DFT results

In$_7$Te (Fm$\bar{3}$m, No. 225), +1.6% uniaxial strain along [111], other dimensions held by LDA (remark: doubtful: the k-mesh, or the interpolation on it, may be too coarse) → average DOS within approximately ±0.2 eV of the Fermi level 0.385 states/eV per atom